Computed values

DFT-r2SCAN gives LaMgCuGa (F-43m) a heat of formation of -0.33 eV/atom.
DFT-r2SCAN gives SrIr2Al9 (P6/mmm) a heat of formation of -0.59 eV/atom.
DFT-r2SCAN predicts that AgAuZn (P6_3/mmc) has a heat of formation of -0.17 eV/atom.
DFT-r2SCAN predicts that Ti12InSn3 (Pmmm) has a heat of formation of -0.30 eV/atom.
DFT-r2SCAN gives Na3Np2ZrS6 (C2/m) a heat of formation of -1.84 eV/atom.
r2SCAN+rVV10 predicts that CsBeP (C2/m) has a heat of formation of -0.62 eV/atom.
DFT-r2SCAN predicts that LiCa2TcN4 (Pmn21) has a heat of formation of -0.86 eV/atom.
DFT-r2SCAN gives BaCuBe2F8 (C2/m) a heat of formation of -3.26 eV/atom.
DFT-r2SCAN predicts that Ca3Pa2PuP6 (C2/m) has a heat of formation of -1.48 eV/atom.
DFT-r2SCAN gives AcCrO4F (C2/m) a heat of formation of -2.89 eV/atom.
DFT-r2SCAN gives SrNiGe2Si (I4mm) a heat of formation of -0.44 eV/atom.
DFT-r2SCAN gives ZrCoAl3 (Pnma) a heat of formation of -0.48 eV/atom.
DFT-r2SCAN predicts that Ca2NiAuN (P4/mmm) has a heat of formation of -0.77 eV/atom.
DFT-r2SCAN predicts that V12MoSn3 (Pmmm) has a heat of formation of -0.09 eV/atom.
DFT-r2SCAN gives MoIrZn2 (P4mm) a heat of formation of -0.18 eV/atom.
DFT-r2SCAN predicts that Th3Au2Si4 (C2/m) has a heat of formation of -0.84 eV/atom.
r2SCAN+rVV10 predicts that CuS2Cl (P2_1/c) has a heat of formation of -0.39 eV/atom.
r2SCAN+rVV10 gives CsBePuSe3 (P2_1/m) a heat of formation of -1.48 eV/atom.
DFT-r2SCAN predicts that Ba5Ag2Zn5 (C2/m) has a heat of formation of -0.17 eV/atom.
DFT-r2SCAN gives HfNbB4 (P6/mmm) a heat of formation of -0.91 eV/atom.
DFT-r2SCAN predicts that Zr5Ge2Te2 (Cmce) has a heat of formation of -0.93 eV/atom.
DFT-r2SCAN predicts that PtCuAl (C2/m) has a heat of formation of -0.68 eV/atom.
DFT-r2SCAN gives Ba3Co4Ga4 (I-42m) a heat of formation of -0.11 eV/atom.
DFT-r2SCAN predicts that CaY4Si3O13 (P6_3) has a heat of formation of -3.58 eV/atom.
DFT-r2SCAN gives BaAgInF6 (P312) a heat of formation of -2.88 eV/atom.
r2SCAN+rVV10 predicts that RbAcSnSe3 (P21/m) has a heat of formation of -1.49 eV/atom.
DFT-r2SCAN predicts that Cs2As2H5 (Cc) has a heat of formation of -0.20 eV/atom.
DFT-r2SCAN gives MgIn (I4_1/amd) a heat of formation of -0.12 eV/atom.
DFT-r2SCAN predicts that MgAg2 (I4/mmm) has a heat of formation of -0.14 eV/atom.
DFT-r2SCAN gives Ca2RhZrO6 (P2_1/c) a heat of formation of -2.72 eV/atom.
DFT-r2SCAN predicts that Ra2CmTaO6 (Fm-3m) has a heat of formation of -3.29 eV/atom.
DFT-r2SCAN predicts that Mo2Co5Ir (Amm2) has a heat of formation of 0.02 eV/atom.